Calculated properties

InGaAlP3 in P3m1, #156 / MACE-MPA-0 (machine-learned potential) / shear modulus (Hill average): 38.11 GPa / Young's modulus (Hill average): 98.78 GPa / elastic constant C11: 136.8 GPa / elastic constant C12: 52.79 GPa / elastic constant C13: 47.22 GPa / elastic constant C33: 158.7 GPa
Ca2IrPt3 in R-3m, #166 / PBEsol / volume: 18.1 Å³/atom
Ca2Sb2O7 in P-1 / PBEsol (remark: without LO-TO splitting) / top optical phonon: 766 cm-1
Zr4WCr in P4/mmm, #123 / HSE06 / theoretical band gap: 0.00 eV
ScSi2 in Cmcm, #63 / MS0 / density of states within about 0.2 eV of the Fermi level: 0.354 states/eV per atom
Hf2CN4 in P-3m1 / PET-MAD-S 1.6 (machine-learned potential) (remark: without LO-TO splitting) / top optical phonon: 2084 cm-1
HfSc3Ga4Sb4 in I4mm, #107 / HSE06 / density of states within about 0.4 eV of the Fermi level: 0.326 states/eV per atom
CaAlF6 in Fm-3m, #225 / PBEsol / volume: 16.4 Å³/atom
W2Se5O in I4/mmm, #139 / HSE06 / volume: 25.9 Å³/atom
InAlNSb in P3m1, #156 / r²SCAN+SOC (remark: doubtful: it includes the strain energy of another functional's geometry) / energy of formation: -0.09 eV/atom
Ca3SeSiC2 in Cmmm, #65 / vdW-DF-C09 / volume: 24.6 Å³/atom
WAs2 in P6_3/mmc, #194 / HSE06 / energy of formation: -0.02 eV/atom
CaAgZnSi2 in I-4m2, +1.5% biaxial strain in the (001) plane / PBEsol+SOC / density of states within about 0.2 eV of the Fermi level: 0.219 states/eV per atom
SrPd2SiSb in I4mm, #107 / LDA (VWN) / density of states within about 0.2 eV of the Fermi level: 0.511 states/eV per atom
HgGa2S2Se2 in C2, #5, at 2 GPa / GW (G₀W₀@r²SCAN) / theoretical smallest direct gap: 2.462 eV
Al4LaY in F-43m, #216 / HSE06 / lowest optical phonon at the zone centre (negative if imaginary): 139.3 cm⁻¹